With r2SCAN, we obtain for ZrPdSi (space group Pnma) a density of 7.61 g/cm³, a formation energy with respect to competing phases of -110 meV per atom, a cohesive energy of 5.86 eV atom⁻¹ and an electronic density of states at the Fermi level N(E_F) of 0.07 per eV per atom.
Calculations on CoScTe (space group F-43m) with AMSET without the carriers' screening of phonons (r2SCAN's bands fitted to HSE06's, with spin-orbit coupling) yield a POP share of the total hole scattering rate at 600 K (pure crystal) of 96 %, a thermoelectric power factor (PF) anisotropy ratio, best/worst axis, with hole doping optimized for the best axis (AMSET, T = 600 K) of 1.0, a maximum p-type power factor along the best axis at 600 K from AMSET of 36.4 μW/(cm K²), an electrical conductivity σ computed with AMSET for 10¹⁹ cm⁻³ hole doping at 600 K of 81 S/cm and an AMSET carrier mobility at a p-type doping level of 10¹⁹ cm⁻³ and T = 600 K of 51 cm²/(V s).